First-principles data

Crystal, Space group, Theory, Remark, top zone-centre optical mode [cm⁻¹]
Zr3Mn2Zn, P4/mmm, PBEsol, without LO-TO splitting, 239
FeCo5Ga4, P4/mmm, PET-OMat-S (machine-learned potential), without LO-TO splitting, 277
La2NiGaSi2, Imm2, PBEsol, without LO-TO splitting, 335
Mg3NiIn3Ge2, P-62m, MACE-MPA-0 (machine-learned potential), without LO-TO splitting, 194
BaIr4Si4, I4/m, PBEsol, without LO-TO splitting, 503
Sc3Pt2Ag3, P-62m, PBEsol, without LO-TO splitting, 264
ordered Mg0.4Zn0.6S0.2Se0.8, R3m, PBEsol, without LO-TO splitting, 333
Sr2AuN, P21/m, PET-OMat-S (machine-learned potential), without LO-TO splitting, 378
ScRhSi3, Cmmm, PBEsol, without LO-TO splitting, 487
MgHfZrPd, P4mm, PBEsol, without LO-TO splitting, 264
Sr5Zn2, C2/c, PET-OMat-S (machine-learned potential), without LO-TO splitting, 116
ordered Ba0.2Sr0.8O, C2/m, PBEsol, without LO-TO splitting, 402